BaAlGaB2O7 [R3] was studied in r2SCAN+D3(BJ) (remark: doubtful: it includes the strain energy of another functional's geometry), where its energy relative to the composition-weighted average of BaGa2B2O7 and BaAl2B2O7 in their R32 forms equals -2.210 meV per atom.